{"formula": "WMo6", "sg": "C2/m", "case": "(001) surface, 5.2 Å film", "xc": "PET-OMAD-S (machine-learned potential)", "surface energy [J/m²]": 3.30}
{"formula": "Au1 Pd1(11-20)", "sg": "R-3m", "case": "5.6 Å film", "xc": "LDA", "work function [eV]": 5.52}